1. trigonal ordered Cd0.75Hg0.25Se0.5Te0.5 (P3m1, #156): PET-MAD-S 1.6 (machine-learned potential) VRH shear modulus G 12.62 GPa, Young's modulus (Voigt–Reuss–Hill average) 34.38 GPa, single-crystal elastic constant C11 58.59 GPa, single-crystal elastic constant C12 34.71 GPa, single-crystal elastic constant C13 29.08 GPa, single-crystal elastic constant C33 71.60 GPa
2. orthorhombic PbBrCl (Cmmm, #65), superlattice with 1/1 periodicity: hybrid DFT (HSE06) calculated bandgap 3.51 eV
3. rhombohedral Mg2LiAu (R-3m, #166), superlattice with 2/2 periodicity: DFT (PBEsol) theoretical density 5.787 g/cm^3, average nearest-neighbor distance 2.741 Å, unit-cell parameter a 4.650 Å, lattice parameter c 23.22 Å, average distance between Li and its 8 nearest neighbours 2.917 Å, average distance between Au and its 8 nearest neighbours 2.822 Å
4. trigonal TaVC (P3m1, #156): SevenNet-0 (machine-learned potential) cell volume per atom 12.9 Å³ per atom
5. tetragonal Mg2CdAs2 (P-4m2, #115): DFT (r2SCAN) electronic DOS in a window of about ±0.4 eV centered on the Fermi energy 0.085 states/eV per atom
6. tetragonal TaWSi2C4 (I-4, #82), superlattice with 1/1 periodicity: PET-OMAD-S (machine-learned potential) formation enthalpy 0.28 eV per atom
7. HfSTe, atomically thin sheet: DFT (PBE) (remark: doubtful) conduction band minimum below the vacuum level 4.68 eV
8. CdBr2, sheet, two layers, parallel, Br over a deeper Br: DFT-LDA interlayer binding energy of the bilayer 0.118 J m-2